With PBEsol + Boltzmann transport, we obtain for fcc rhodium (111) surface with one adsorbed tantalum atom per cell (slab supercell with a 100 Å² surface area per side) (remark: the same calculation in r2SCAN missed its lab check) a diffuseness 1 - p of electron scattering (share of drift momentum lost, 0 if specular) of 0.790, an added resistivity times thickness per surface of a thick film of 4.13 μΩ cm nm, a diffuse-scattering cross-section per defect of 16.8 Å² and a rise in resistivity times thickness over the clean surface's, scaled to one defect per nm² of 0.88 μΩ cm nm.
With RPA@PBEsol//r2SCAN+rVV10, we obtain for SiMe3(NMe2) adsorbed on Si(100)-(2×1), with one H on each dimer atom (undissociated, 0.85 molecules/nm²) (remark: not checked against measurements) an adsorption energy (negative if bound) of -0.29 eV.
With B2GP-PLYP-D3(BJ)//ωB97X-D3(BJ), we obtain for gaseous MoF4 (name: molybdenum tetrafluoride) (remark: the singlet is spin-contaminated, so the true gap is probably about twice this) an electronic energy of the singlet relative to the triplet of 0.44 eV.
With harmonic free energies on RPBE//rev-vdW-DF2, we obtain for an adlayer of atomic N on Al-terminated D023-ZrAl3(110) (slab cell with a surface area of 1.47 nm²) (remark: not checked against measurements; rough, and ignores reactions) an equilibrium coverage (400 °C, under 10 Pa of N2) of 0.7 per nm².
Calculations on the reaction Mo(cht)(CO)3 → MoC10H8O3* (in which its C bonds to the surface's N; Mo(cht)(CO)3 = tricarbonyl(cycloheptatriene)molybdenum) on bare TiN(100) (1.16 nm² cell) with r2SCAN+rVV10 (remark: this method missed its lab check on barriers) yield a transition-state energy (relative to the separated reactants) of -1.02 eV.
Calculations on a slab model of the orthorhombic Pca21 HfO2 (100) surface (free-standing, 6 cation layers) (c-axis polarization, 4 H2O added to each side of the slab, in-plane cell area 25 Å²) with HSE06 on r2SCAN+rVV10 geometries (remark: the same calculation in r2SCAN+rVV10 missed its lab check) yield a surface energy (mean of both faces, relative to the crystal and free H2O at 0 K) of -0.73 J/m2 and an energy change from the bare film (per H2O taken up, negative if favorable) of -0.890 eV.
Calculations on the gas-phase reaction HfCpCl3 + SiH3NHSiH3 → Hf(N(SiH3)2)CpCl2 + HCl (second reactant: a molecular model of an imide bridge; surface modeled: silicon nitride) with transition-state theory with Eckart tunneling on ωB97M-V//ωB97X-D3(BJ) (remark: not checked against measurements) yield a log10 of the rate constant in cm³ molecule⁻¹ s⁻¹ (100 °C, high-pressure limit) of -27.0, a log10 of the rate constant in cm³ molecule⁻¹ s⁻¹ (200 °C, high-pressure limit) of -24.8, a log10 of the rate constant in cm³ molecule⁻¹ s⁻¹ (300 °C, high-pressure limit) of -23.4 and a log10 of the rate constant in cm³ molecule⁻¹ s⁻¹ (400 °C, high-pressure limit) of -22.3.
With r2SCAN-D4//ωB97X-D3(BJ), we obtain for dissociative ionization of gaseous NiHBr into NiH + Br⁺ + 2 e⁻ by electron impact (remark: not checked against measurements) a thermochemical threshold energy at 0 K of 14.99 eV.